{"compound": "gas-phase proton-transfer reaction RuCl3F + HF → RuCl2F2 + HCl", "method": "ωB97X-D3(BJ)", "remark": "a ground state's spin is unsure", "Ru-Cl distance (reacting bond in the first reactant) [Å]": 2.17, "Ru-Cl Mayer bond order (reacting bond in the first reactant)": 1.12, "Hirshfeld charge on the Ru in the first reactant [e]": 0.61}
{"compound": "homogeneous gas reaction in which RuHCl3 and AlH3 swap ligands to yield RuH2Cl2 and AlH2Cl", "method": "ωB97X-D3(BJ)", "remark": "a ground state's spin is unsure", "Ru-Cl distance (reacting bond in the first reactant) [Å]": 2.16, "Ru-Cl Mayer bond order (reacting bond in the first reactant)": 1.07, "Hirshfeld charge on the Ru in the first reactant [e]": 0.44}